Calculated properties

Cu (Fm-3m, no. 225), freestanding 1.07 nm (100) film, 6 atomic layers, with 7.8 O atoms/nm² adsorbed in an ordered layer on the top face, 300 K, current along [011], by projection on atomic spheres; r2SCAN; share of the ballistic conductance (on the adsorbed O): 4.4 %; share of the ballistic conductance (layer 1 from the top): 13.4 %; share of the ballistic conductance (layer 2 from the top): 14.9 %; share of the ballistic conductance (layer 3 from the top): 17.6 %; share of the ballistic conductance (layer 4 from the top): 17.3 %; share of the ballistic conductance (layer 5 from the top): 16.8 %